DFT results

Task: estimate the r2SCAN on r2SCAN+rVV10 geometries result for a surface Al atom (bonded to 6 Ni and 4 Al, and to F of the adsorbate; 0.1 Å above the adsorbate-free surface's top heavy atom; one of 2 alike) beside reacted XeF2 (split into Xe (with no bond to the surface) and 2 × F (on Al)) on bare NiAl(110) (coverage 1.08 per nm²) (remark: other products may be lower).
Answer: Bader charge of Al (ground state) 1.72 e and Bader charge of Al (with the core hole, counting its charge) 0.39 e

Q: What does r²SCAN give for a C–vacancy defect pair (C_O–Va_O) in α-Al2O3 (charge 0, atom: Al with 4 O at 1.80 to 2.15 Å and 1 C at 1.87 Å, 1.9 Å from the defect)?
A: The Bader charge of Al (ground state) is 2.42 e and the change in the Bader charge of Al (from the perfect crystal) is -0.09 e.

Task: estimate the r²SCAN result for an aluminum–nitrogen divacancy (Va_Al–Va_N) in wurtzite AlN (charge 0, atom: Al with 4 N at 1.81 to 2.28 Å, 2.6 Å from the defect).
Answer: Bader charge of Al (ground state) 2.36 e and change in the Bader charge of Al (from the perfect crystal) -0.04 e

Task: estimate the r2SCAN on r2SCAN+rVV10 geometries result for a surface Al atom (bonded to 6 Ru and Al, and to N of the adsorbate; level with the adsorbate-free surface's top heavy atom) beside reacted NF3 (split into N (on Al and Ru) and 3 × F (on Al and Ru)) on clean RuAl(110) (θ = 1.00 nm⁻²) (remark: other products may be lower).
Answer: Bader charge of Al (ground state) 1.86 e and Bader charge of Al (with the core hole, counting its charge) 0.70 e